DFT results

According to r2SCAN+U, Zn2GaMo3O8 (P43212) has a largest atomic moment of 1.73 μB and a magnetisation of 0.00 T.

According to HSE06, K6Au2HgO2 (Fd-3m) has a calculated band gap of 0.0 eV.

According to r2SCAN, Nb2O3(CO3)2 (C2/m) has a density of 3.30 g/cm³ and a cohesive energy of 6.27 eV/atom.

According to r2SCAN, Fe9Co17Al6 (Fm-3m, no. 225) has a formation energy of -0.3 eV per atom.

According to r2SCAN+rVV10, ZnGa2SnN4 (Pmn2_1, no. 31) has a volume of 12 Å³ per atom.

According to r2SCAN, Ba4Bi2Se (I-42d, no. 122) has a shear modulus of 15 GPa and a Young's modulus of 37 GPa.

According to the study of doping limits (r2SCAN+rVV10, against HSE06's band edges), TbIrSe3 (Cmcm, no. 63) has a n-type doping limit below the conduction-band bottom of -0.20 eV and a p-type doping limit above the valence-band top of -0.90 eV.

According to r2SCAN+rVV10, Na12CaO7 (R-3, no. 148) has a density of 2.42 g/cm³, an energy above competing phases of 127 meV/atom and a cohesive energy of 3.23 eV/atom.